{"compound": "triclinic NbSb3O7", "space_group": "#2", "method": "DFT-HSE06", "magnetic moment [μB/atom]": 0.00}
{"compound": "hexagonal Al2Os", "space_group": "#180", "method": "DFT-r2SCAN", "magnetic moment [μB/atom]": 0.00}
{"compound": "monoclinic MoO5S", "space_group": "#11", "method": "r²SCAN+U", "magnetic moment [μB/atom]": 0.00}
{"compound": "tetragonal Ru4PrB4", "space_group": "#86", "method": "DFT (LDA)", "remark": "4f moments left out", "magnetic moment [μB/atom]": 0.00}
{"compound": "cubic germanium telluride", "method": "DFT-HSE06", "magnetic moment [μB/atom]": 0.00}
{"compound": "TiW18O38", "space_group": "P3", "method": "DFT-r2SCAN", "magnetic moment [μB/atom]": 0.00}
{"compound": "cubic MoW", "space_group": "#227", "method": "DFT-r2SCAN", "magnetic moment [μB/atom]": 0.00}
{"compound": "monoclinic CoFe3As4", "space_group": "#6", "method": "DFT-r2SCAN", "remark": "the magnetic order is undecided", "magnetic moment [μB/atom]": 0.00}
{"compound": "Tc2N", "space_group": "P63/mmc", "method": "DFT-r2SCAN", "magnetic moment [μB/atom]": 0.00}
{"compound": "NaThSb2", "space_group": "Pbcm", "method": "optB86b-vdW", "magnetic moment [μB/atom]": 0.00}
{"compound": "Sc3AlN", "space_group": "Pm-3m", "method": "DFT-r2SCAN", "magnetic moment [μB/atom]": 0.00}
{"compound": "rhombohedral Bi2Mg2Li4KSb", "space_group": "#160", "method": "HSE06+D3", "magnetic moment [μB/atom]": 0.00}